compound & symmetry & system & theory & remark & result \\
\hline
PbP2O6 & P-31m & at 7.5 GPa & GLLB-SC & - & conduction-band effective mass 0.88 m₀ \\
ordered GaTe$_{0.5}$Se$_{0.5}$ & P$\bar{6}$m2 & - & MACE-MPA-0+D3(BJ) (machine-learned potential) & without LO-TO splitting & highest phonon wavenumber at q = 0 (without LO–TO splitting) 262 cm⁻¹ \\
Ni2Au & P-3m1 & on the lattice of Rh2Au & AM05 & - & calculated energy gap 0.00 eV \\
WRu2Ni3Al4 & P4mm & +2% uniaxial strain along [110] & PET-OMat-S (machine-learned potential) & - & V/N 13.1 Å³/atom \\